Simulation summary

With PBE, we obtain for Zn2SeTe (space group P3m1) an electron effective mass m* of 0.10 m0. With PBE, we obtain for InGaAl2Sb4 (space group Pmm2) (remark: doubtful) an electron effective mass m* of 0.13 m0. With LDA, we obtain for BaSnHf2O6 (space group P4/mmm) (at 5 GPa) (remark: doubtful) an electron effective mass m* of 0.83 m0. Calculations on Sr$_{2}$ZrPbO$_{6}$ (space group #123) (constrained to the Sr$_{2}$TiPbO$_{6}$ lattice) with PBE yield an electron effective mass m* of 0.25 m0. With PBE, we obtain for In$_{2}$BAlN$_{4}$ (space group #8) an electron effective mass m* of 0.14 m0. With vdW-DF-cx, we obtain for Au$_{2}$BiScO$_{4}$ (space group #164) an electron effective mass m* of 0.51 m0. With LDA, we obtain for Cd$_{3}$S$_{2}$Se (space group #8) an electron effective mass m* of 0.08 m0. With r²SCAN, we obtain for SnMgSiGeN$_{4}$ (space group #8) an electron effective mass m* of 0.60 m0. Calculations on a freestanding sheet of Sn$_{2}$Ge$_{2}$SeTe$_{3}$ (biaxial strain ε$_{∥}$ = -0.8%) with LDA (remark: doubtful: the gap is so narrow that the bands may be inverted) yield an electron effective mass m* of 0.13 m0. Calculations on MgZn$_{5}$O$_{6}$ (space group #157) ((0001) biaxial strain, ε = -0.75%) with optB88-vdW yield an electron effective mass m* of 0.19 m0. Calculations on Pb$_{3}$HfTi$_{2}$O$_{9}$ (space group #65) with PBE (remark: doubtful) yield an electron effective mass m* of 0.79 m0. Calculations on MgZnHfSe$_{4}$ (space group #12) with PBE (remark: doubtful) yield an electron effective mass m* of 0.43 m0. Calculations on MgCd4S5 (space group I-4m2) with PBE yield an electron effective mass m* of 0.17 m0. With PBEsol, we obtain for Sc$_{2}$InN$_{3}$ (space group #164) ([0001] axis strained uniaxially by +2%) an electron effective mass m* of 0.48 m0. With PBEsol, we obtain for HfZrTi$_{2}$S$_{8}$ (space group #6) an electron effective mass m* of 0.40 m0. With PBE, we obtain for Pb$_{2}$ZrTiO$_{6}$ (space group #99) ([110] axis strained uniaxially by -1%) an electron effective mass m* of 0.94 m0. Calculations on demicheleite-(Cl) (BiSCl) (space group #62) ([010] axis strained uniaxially by -4.5%) with LDA yield an electron effective mass m* of 0.84 m0. Calculations on CsLiS (space group #194) with PBEsol yield an electron effective mass m* of 0.33 m0. With LDA, we obtain for Cs$_{2}$LiGaH$_{4}$F$_{2}$ (space group #12) ([001] axis strained uniaxially by -2%) an electron effective mass m* of 0.55 m0. Calculations on cubic K3Sb (space group Fm-3m) (at 2 GPa) with PBE yield an electron effective mass m* of 0.14 m0. With r2SCAN+rVV10, we obtain for ordered Mo$_{0.75}$W$_{0.25}$Te$_{2}$ (space group #44) (remark: doubtful) an electron effective mass m* of 0.50 m0. With PBE, we obtain for ordered In$_{0.75}$Al$_{0.25}$P (space group #215) ((001) biaxial strain, ε = +2.4%) an electron effective mass m* of 0.09 m0. With PBEsol, we obtain for ordered Ga$_{0.25}$Al$_{0.75}$N (space group #115) ((110) biaxial strain, ε = -3.6%) an electron effective mass m* of 0.37 m0. With PBE, we obtain for La$_{4}$N$_{3}$F$_{3}$ (space group #10) ((001) biaxial strain, ε = -3%) an electron effective mass m* of 0.65 m0.